MgFeGe (P4/nmm, tetragonal) was studied in r²SCAN, where its density equals 5.28 g/cm³, its energy above competing phases equals 43 meV/atom, its cohesive energy equals 3.58 eV/atom and its states at Fermi level equals 0.41 per eV per atom.
Within r²SCAN, RbLiSi2Te3 (R3c, rhombohedral) is found to have a net moment of 0.0 μB/atom.
Y4Cr2NbSbO14 (C2/m) (element: Y) was studied in a learned potential, harmonic, on a structure that the potential relaxed and DFT didn't, where its lowest optical phonon at Γ (negative if imaginary) by a learned potential equals 56 cm⁻¹, its highest phonon at Γ without the LO shift by a learned potential equals 850 cm⁻¹, its lowest phonon among the waves that double the cell (negative if imaginary) by a learned potential equals 63 cm⁻¹, its most imaginary phonon (negative, or 0 if there is none) by a learned potential equals 0 cm⁻¹, its top of the phonon spectrum by a learned potential equals 862 cm⁻¹ and its mean phonon frequency by a learned potential equals 370 cm⁻¹.
Ru3Sn4Sb3 (Im-3m, cubic) was studied in r²SCAN, where its energy of formation equals -0.2 eV/atom.